DFT (r2SCAN) gives BaMg2O3 (space group Cmc21) (no spin) a density of 4.29 g/cm³ and a cohesive energy of 5.14 eV/atom.